| Crystal | Space group | System | Functional | Remark | Result |
|---|---|---|---|---|---|
| monoclinic ZrO2 | P21/c | La on Zr's site next to interstitial H, charge -1, spin 1/2, about C1 symmetry, nucleus: O with 3 Zr at 2.13 to 2.21 Å and 1 La at 2.43 Å, 2.2 Å from the atom with the most spin | DFT-HSE06 | this charge is never the stable one | ¹⁷O HFC principal value Aii (lowest in magnitude) 1.86 MHz; intermediate-magnitude principal value of the ¹⁷O hyperfine tensor 2.62 MHz; ¹⁷O principal hyperfine coupling constant (largest in magnitude) -8.97 MHz; core contribution to the ¹⁷O Fermi contact term 1.71 MHz |
| cubic CdTe | - | Na_Cd-V_Cd associate, most stable configuration of each charge state | DD-r²SCAN | not checked against measurements | lowest of the three principal elastic dipole components, charge -1, Fermi level pinned to the VBM (positive = lattice dilation) -9.5 eV; P2 (principal elastic dipole components ordered P1 ≤ P2 ≤ P3, positive = expansive), q = -1, EF = E_VBM -2.7 eV; P_max(q = -1, EF = E_VBM), largest eigenvalue of the elastic dipole tensor (positive = expansion) -1.8 eV |
| amorphous Ta2O5 with 4.7 OH groups per square nanometer | - | reaction O-Ta(NtBu)(NEt2)2* + H2O → O-Ta(NtBu)(NEt2)(OH)* + HNEt2 (co-reactant's ligand exchange; following O-H* + Ta(NtBu)(NEt2)3 → O-Ta(NtBu)(NEt2)2* + HNEt2; the grafted Ta is bonded to one O of the surface), A = 1.27 nm² per surface cell | transition-state theory on ωB97M-V//r²SCAN+rVV10 | r2SCAN+rVV10 missed its lab check on barriers; one patch of a glass that a learned potential made; the starting surface has a lower form | lg(r/s⁻¹) per free surface site, gas → TS, 1 Torr, 300 °C 4.7; lg(r/s⁻¹) per free surface site, gas → TS, 1 Torr, 400 °C 4.3; log k (base 10, s⁻¹) referenced to the adsorbed state, T = 100 °C 8.8; log k (base 10, s⁻¹) referenced to the adsorbed state, T = 200 °C 9.7; log k (base 10, s⁻¹) referenced to the adsorbed state, T = 300 °C 10.3; log k (base 10, s⁻¹) referenced to the adsorbed state, T = 400 °C 10.7 |
| amorphous In-Ga-Zn oxide (In:Ga:Zn = 2:1:3) | - | In atom (bonded to 6 O at 2.12 to 2.30 Å) (the lower in coupling of 2 such), defect-free, quenched sample 3 | DFT-r2SCAN | such values missed their lab check, which had only other elements; a learned potential made the glass | ¹¹⁵In quadrupolar coupling constant C_Q 168 MHz; asymmetry parameter η of the electric field gradient tensor 0.50 |
| clean (110) surface of molybdenum | - | band of the bend of CH bonded to two C and two Mo (mixed with the C-C stretch of CH bonded to two C and two Mo; the 6th highest in wavenumber of 7 such; 4 modes per cell) at the reacting site before the step C5H5* + H* → CpH (earlier: CpH dissociates at a bond to H), in-plane cell area of 1.1 nm² | DFT-PBEsol | not checked against measurements | IR band intensity per simulation cell (electric field along the surface normal) 1.1 km/mol |
| LaLuO3 with the perovskite structure | - | -2% biaxial strain in the (110) film plane, Pnma symmetry | r²SCAN+rVV10 | not checked against measurements | ΔE_strain relative to the unstrained structure 24.0 meV per formula unit; average in-plane normal stress (positive in tension) -3.6 GPa |
| clean germanium (001) surface with a 2×1 reconstruction | - | reaction SnCl2(g) → SnCl2* (addition to dangling bonds; the Sn atom bridges the two sites) at neighbouring atoms of two dimers in one row (bare Ge and bare Ge), A = 2.56 nm² per surface cell | r²SCAN+rVV10 | this method missed its lab check on barriers; a barrierless path may exist; a lower path may exist; the saddle may be that of another motion | activation barrier relative to the adsorbed state 0.53 eV; ΔE‡ measured from the infinitely separated reactants -1.61 eV |
| Te-doped AlAs (F-43m, 3.4×10²⁰ cm⁻³, 1.56% of As sites substituted) | - | periodic charge-neutral doping, pristine r2SCAN lattice constants, SOC not included | HSE06 on r²SCAN geometries | not checked against measurements | penetration of the Fermi level into the conduction band of the impurity-free host with as many electrons in a uniform positive background 0.228 eV |
| amorphous In-Ga-Zn oxide (In:Ga:Zn = 10:1:1) | - | H atom (neighbours In at 1.74 Å (which has 4 O), Zn at 2.19 Å (4 O); nearest O at 2.75 and 2.76 Å) at interstitial H (charge -1; as H on metal; nearest metals In at 1.7 Å, Zn at 2.2 Å, Ga at 3.0 Å, In at 3.1 Å and In at 3.5 Å) | HSE06 on r²SCAN geometries | such values missed their lab check, which had only other elements; a learned potential made the glass; usually not the lowest form at this charge; includes a lasting rearrangement of the glass | quadrupolar coupling C_Q(²H) 0.064 MHz; asymmetry parameter η of the electric field gradient tensor 0.04 |
| ordered Ga0.5Al0.5Sb | P-4m2 | W_Al, ordered phase of the alloy | DFT-HSE06 | spin-orbit coupling matters here, and is left out; less sure for a partly filled d or f shell | trap level Et − Ev (0/+) 0.61 eV; trap depth Ec − Et (0/+) 0.49 eV |
| gaseous Y(OH)(OEt)2 | - | name: diethoxo(hydroxo)yttrium | r²SCAN-D4//ωB97X-D3(BJ) | not checked against measurements | vertical ionization potential 8.39 eV; adiabatic ionization energy (AIE) 8.24 eV; E(neutral) − E(anion) with both at the neutral equilibrium geometry 0.34 eV; adiabatic electron affinity Eea 0.53 eV; vertical detachment energy of the anion 0.67 eV |
| Si(110) with one F bonded to every outermost Si atom | - | etch step (*Si)SiF3 + Cl(g) → *Si• + SiClF3(g) (Cl• breaking the last Si-Si back bond; once the site has reacted with 2 F2), surface area of 1.25 nm² per cell | HSE06-D3(BJ)//r²SCAN+rVV10 with a ωB97M-V cluster correction | r2SCAN+rVV10 missed its lab check on barriers; a barrierless path may exist; semilocal DFT tends to lower or remove radicals' barriers | activation barrier relative to the adsorbed state 0.50 eV |
| gas-phase reaction MgCp(SiMe3) → MgCp + SiMe3 | - | - | a collision-limit estimate on PBE0-D3(BJ) | not checked against measurements | maximum possible log10 k∞ at 400 °C, k∞ in s⁻¹ 0.0 |
| wurtzite AlN | - | Hf_Al-Hf_Al associate, charge 0, spin 1, about Cs symmetry, nucleus: Al with 4 N at 1.85 to 1.90 Å, 3.03 Å from the atom with the most spin | DFT-HSE06 | the ground state is unsure; the isotropic part lacks core polarization | smallest-magnitude principal value of the ²⁷Al hyperfine tensor 6.31 MHz; intermediate-magnitude principal value of the ²⁷Al hyperfine tensor 7.52 MHz; aluminum-27 A-tensor principal value with the largest magnitude 8.20 MHz |
| zinc-blende SiC | - | Mo_Si, 3C polytype, charge 0, spin 1, about Td symmetry, nucleus: Si with 4 C at 1.88 to 1.89 Å, 6.17 Å from the atom with the most spin, mean of 12 alike | PBEsol on HSE06 geometries | - | integrated spin magnetization in the atom's Voronoi volume 0.002 electrons |
| zircon-type HfSiO4 | - | Cu_Hf, charge -2, spin 1/2, about C2v symmetry, nucleus: Si with 4 O at 1.61 to 1.64 Å, 3.58 Å from the atom with the most spin, mean of 2 alike | r²SCAN on HSE06 geometries | the isotropic part lacks core polarization | ²⁹Si isotropic hf coupling (Axx + Ayy + Azz)/3 -6.72 MHz; silicon-29 dipolar hyperfine coupling constant (A∥ − A_iso)/2 -1.04 MHz |
| α-cristobalite SiO2(101) with 4.9 single silanols per nm² | - | gain peak (mostly the O-H stretch of hydrogen-bonded OH bonded to Si) in the infrared difference spectrum (after less before, reacting groups only, field normal to the surface, 20 cm-1 line width) of the step O-MoCl3(OH)* + H2O → O-MoCl2(OH)2* + HCl (earlier: MoCl5 binds at O-H and loses Cl as HCl, then H2O replaces the grafted group's Cl with OH, releasing HCl), 1.6 nm² cell | r²SCAN+rVV10 | such values missed their lab check in r2SCAN+rVV10; the product may have lower forms | harmonic normal-mode frequency 3567 cm⁻¹ |
| wurtzite AlN with Mg on 16.7% of the cation sites and Ti on 16.7% of the cation sites | - | (0001) film at +3% biaxial strain, one quasi-random Al32Mg8Ti8N48 cell, uniform polarization reversal through the layered hexagonal structure | DFT (LDA) | not checked against measurements | ferroelectric switching energy barrier 34.6 meV per formula unit; energy of the polarization-reversed state with respect to the starting state, for a fixed dopant arrangement -2.8 meV per formula unit; ferroelectric polarization Ps along c, half of the total reversal 2P_s 101.7 μC/cm² |
| (110) face of bare tantalum | - | ordered monolayer of the sulfonic acid C8H18O3S (R-SO3H → RSO3* + ½ H2, R = octyl), molecules packed at 5.21 per nm², 2 to a cell | BEEF-vdW on rev-vdW-DF2 geometries | not checked against measurements | monolayer formation energy per molecule from the uncoated substrate and the vapor (negative values favorable) -2.44 eV; work function of the bare surface 5.01 eV |
| formation of [Cu(SiH2Cl)(acac)Cl] from [Cu(acac)] and SiH2Cl2 by gas-phase oxidative addition | - | acac: acetylacetonate | PBE0-D3(BJ) on a saddle from the learned potential OrbMol-v2 | not checked against measurements; DFT didn't confirm this saddle | triplet-path TS energy relative to the isolated reactants (electronic, no ZPE) 127.8 kJ mol⁻¹ |
| non-crystalline InGaZnO4 | - | Ga atom (bonded to 4 O; 2.96 Å from the defect) at an O vacancy with one H 3.5 Å away (charge -1; as H on metal; the missing O was bonded to 3 In and 1 Ga; the metals nearest to the vacant site are In at 1.6 Å, In at 1.8 Å, In at 2.2 Å, Zn at 3.5 Å and Ga at 3.6 Å) | DFT-r2SCAN | not checked against measurements; a learned potential made the glass; metals trap two of the electrons, and in HSE06 such forms are almost never as stable as charge +1; without the cell's charged background, about 0.2 eV higher per unit of positive charge; with the core hole its sign may differ | initial-state Ga 1s core-level binding energy shift relative to the Ga average in the defect-free film -0.28 eV; initial-state chemical shift of the Ga 1s XPS binding energy from the same atom's defect-free value -0.10 eV |
| amorphous In-Ga-Zn oxide (In:Ga:Zn = 1:2:1) | - | H atom (of a hydroxyl; nearest O at 0.973 and 2.24 Å; its O has Ga at 1.90 Å (which has 4 O), In at 2.27 Å (6 O), In at 2.60 Å (6 O)) at interstitial H (charge -1; as a hydroxyl; nearest metals Ga at 2.5 Å, In at 2.7 Å, In at 3.0 Å, Ga at 3.1 Å and Zn at 3.1 Å) | DFT-r2SCAN | such values missed their lab check, which had only other elements; a learned potential made the glass; it may ionize in a larger cell; metals trap two of the electrons, and in HSE06 such forms are almost never as stable as charge +1 | quadrupolar coupling C_Q(²H) 0.274 MHz; asymmetry parameter η of the electric field gradient tensor 0.06 |
| Mo(NH2)Cl5* dissociation to MoCl5* + NH2* on β-Mo2N(001) (Mo/N termination) | - | - | optB88-vdW//rev-vdW-DF2 | this method puts whole depositions too far uphill | reaction energy for separately adsorbed reactants and products -2.23 eV |
| NH3 on rhodium(111) with a Me-amd precoverage of 2.5 per nm² | - | 1.57 nm² cell, Me-amd: N,N'-dimethylacetamidinate | optB88-vdW//rev-vdW-DF2 | the same calculation in rev-vdW-DF2 missed its lab check on clean surfaces | surface binding energy of the adsorbate, Eb (negative if bound) -0.87 eV |